{"compound": "m-HfO₂(1̄11) chlorinated to 9.2 Cl per nm²", "system": "reaction Hf(acac)3* + Cl* → Hf vacancy + HfCl(acac)3(g) at a top Hf atom (originally bonded to 4 O and 3 Cl), 1.31 nm² surface cell", "method": "ωB97M-V//r²SCAN+rVV10", "remark": "not checked against measurements; a state may be metastable; crowded by its periodic images; includes the strain of a crowded layer; may include a rearrangement of the surface", "desorption energy of the etching product [eV]": 2.16}
{"compound": "α-AlF3(01-12) at its fivefold site", "system": "reaction AlI* + 2 F* → Al vacancy + AlF2I(g) at a top Al atom (originally bonded to 5 F), 1.92 nm² cell", "method": "RPBE//r²SCAN+rVV10", "remark": "not checked against measurements; a state may be metastable", "desorption energy of the etching product [eV]": 2.22}